According to Boltzmann equation in r²SCAN+rVV10, cubic Sr4SnBi4 in P-43n, cubic (temperature: 300) has a direction-averaged lattice contribution to the thermal conductivity at room temperature from Boltzmann transport theory at the r2SCAN level of 0.57 W m-1 K-1, a lowest directional κL at room temperature (r2SCAN, phonon BTE) of 0.57 W m-1 K-1, an anisotropy factor κ_lat(max)/κ_lat(min) at room temperature from the BTE with the r2SCAN meta-GGA of 1.00, a r2SCAN+vdW average phonon linewidth-to-frequency ratio at room temperature of 3.3 % and a relative coherence contribution to the lattice thermal conductivity at room temperature (dispersion-corrected r2SCAN) of 31 %. According to r²SCAN+U, alpha-VO(SO4) has a B0 of 50 GPa. According to r2SCAN, orthorhombic SrBe2Si2O7 in Pmn2_1, orthorhombic has a volume per atom of 10.7 Å³/atom. At the r²SCAN+rVV10 level, Rh4Si5Se3 in P1 shows a net spin moment of 0.00 μ_B/atom. At the HSE06 level, tetragonal Ga2GeSe in I-42d, tetragonal shows a ΔEf of -0.35 eV/atom. According to r²SCAN+rVV10, trigonal ScAlRhTa3O6F12 in P3, trigonal has a volume per atom of 12.8 Å³/atom. According to HSE06, hexagonal BaLa3LuSi3O13 in P6_3, hexagonal (temperature: 300) has a maximum directional lattice thermal conductivity κ_lat at room temperature with the HSE06 hybrid functional of 2.35 W m-1 K-1, a κL,avg (300 K, isotopically pure, BTE, HSE06) of 2.21 W m-1 K-1, a four-phonon scattering fraction for heat-carrying phonons at room temperature (BTE, HSE06) of 9.3 %, a Λ at κ_cum/κL = 0.5 (HSE06 phonon BTE, 300 K) of 37.5 nm, a κL along a at room temperature (HSE06, BTE) of 2.13 W m-1 K-1 and a bb component of the lattice thermal conductivity tensor at room temperature (BTE with HSE06 force constants) of 2.13 W m-1 K-1. According to HSE06, orthorhombic Cs2WO3(TeO3) in Pnma, orthorhombic has a theoretical band gap of 4.66 eV. According to r2SCAN, orthorhombic Ti4ZnB6 in Cmmm, orthorhombic has a G-modulus of 198 GPa and a Young's modulus of 454 GPa. According to r²SCAN+rVV10, rhombohedral TlAgBi2SnS5 in R3m, rhombohedral has a crystallographic density Dx of 6.87 g/cc, an energy above the convex hull of competing phases of 32 meV/atom and a cohesive energy (E_coh) of 3.36 eV/atom. According to HSE06, BiCuVO5 in P212121 has a theoretical band gap of 3.05 eV. At the r²SCAN+D4 level, SbP in Cmc21 shows a G-modulus of 19 GPa and a Young's modulus of 46 GPa.